- single Hf atom on free-standing graphene with a six-atom vacancy (one ring removed) whose 6 edge atoms are each terminated by one F: HSE06+rVV10 on r2SCAN+rVV10 geometries (remark: the same calculation in r2SCAN+rVV10 missed its lab check) energy at the penetration transition state, referenced to the free atom -1.45 eV, transition-state energy for passing through the sheet, relative to an adatom on the pristine sheet 0.17 eV
- Nb single atom on pristine 1T-phase PtS$_{2}$ monolayer, free-standing: HSE06+rVV10 on r2SCAN+rVV10 geometries (remark: the same calculation in r2SCAN+rVV10 missed its lab check) energy at the penetration transition state, referenced to the free atom -3.89 eV
- one Cl atom on free-standing graphene with a 21.8° tilt boundary of pentagons and heptagons: r2SCAN+rVV10 (remark: r2SCAN+rVV10 missed the one such barrier measured; bonds of the sheet break open) E$_{TS}$ for permeation (relative to the free atom) 7.66 eV, energy relative to ½ Cl$_{2}$ at the transition state for passing through 8.95 eV, energy relative to an adatom on the pristine sheet, at the transition state for passing through 8.54 eV
- single hydrogen atom on an unsupported h-BN monolayer missing one boron atom: HSE06-D3(BJ) on r2SCAN+rVV10 geometries (remark: r2SCAN+rVV10 missed the one such barrier measured; the top is no saddle, but the path's highest minimum; partly strain, at r2SCAN+rVV10's lattice constant) E$_{TS}$ for permeation (relative to the free atom) -5.15 eV, energy relative to ½ H$_{2}$ at the transition state for passing through -2.89 eV, energy relative to an adatom on the pristine sheet, at the transition state for passing through -5.12 eV
- lone Re adatom on a suspended h-BN sheet, one layer thick, with one SW defect: HSE06+rVV10 on r2SCAN+rVV10 geometries (remark: the same calculation in r2SCAN+rVV10 missed its lab check) energy at the penetration transition state, referenced to the free atom 0.76 eV, transition-state energy for passing through the sheet, relative to an adatom on the pristine sheet 0.97 eV
- one Sc atom on free-standing monolayer 1H-MoTe2 with O in place of one Te of the upper face: HSE06+rVV10 on r2SCAN+rVV10 geometries (remark: the same calculation in r2SCAN+rVV10 missed its lab check; the highest hop lies on one face, not in the crossing) energy at the penetration transition state, referenced to the free atom -1.36 eV, transition-state energy for passing through the sheet, relative to an adatom on the pristine sheet 0.22 eV
- single fluorine atom on an unsupported h-BN monolayer missing one nitrogen atom, two-sided asymmetry of the relaxed defect, with one side defined as upper: HSE06-D3(BJ) on r2SCAN+rVV10 geometries (remark: r2SCAN+rVV10 missed the one such barrier measured; partly strain, at r2SCAN+rVV10's lattice constant) E$_{TS}$ for permeation (relative to the free atom) -2.96 eV, energy relative to ½ F$_{2}$ at the transition state for passing through -2.21 eV, energy relative to an adatom on the pristine sheet, at the transition state for passing through -1.88 eV
- one Si atom on free-standing graphene with a six-atom hole (one ring) whose 6 rim atoms each carry one F: HSE06-D3(BJ) on r2SCAN+rVV10 geometries (remark: r2SCAN+rVV10 missed the one such barrier measured; partly strain, at r2SCAN+rVV10's lattice constant) E$_{TS}$ for permeation (relative to the free atom) -0.71 eV, energy relative to an adatom on the pristine sheet, at the transition state for passing through -0.18 eV
- one F atom on free-standing graphene with a four-atom hole (one C and its three neighbours) whose 6 rim atoms each carry one H: r2SCAN+rVV10 (remark: not checked against measurements; roughly relaxed, and needn't be a minimum or a saddle) energy relative to the free atom held at the neck of the widest channel -2.39 eV
- one Y atom on free-standing monolayer 1T-PtSe2 with two Se vacancies, one in each face and as close as they can be: r2SCAN+rVV10 (remark: this method missed its lab check) energy at the penetration transition state, referenced to the free atom -6.85 eV, transition-state energy for passing through the sheet, relative to bulk Y -2.52 eV, transition-state energy for passing through the sheet, relative to an adatom on the pristine sheet -2.27 eV
- one tantalum atom on an unsupported 1H-MoSe$_{2}$ monolayer with two neighbouring columns of selenium removed: RPBE on r2SCAN+rVV10 geometries (remark: the same calculation in r2SCAN+rVV10 missed its lab check) energy at the penetration transition state, referenced to the free atom -5.73 eV, transition-state energy for passing through the sheet, relative to an adatom on the pristine sheet -4.03 eV
- one Zr atom on free-standing monolayer 1T-PtSe2 with one Pt vacancy: rev-vdW-DF2 on r2SCAN+rVV10 geometries (remark: the same calculation in r2SCAN+rVV10 missed its lab check; may not be converged; the atom pulls one of the sheet's from its place) energy at the penetration transition state, referenced to the free atom -6.30 eV, transition-state energy for passing through the sheet, relative to an adatom on the pristine sheet -2.24 eV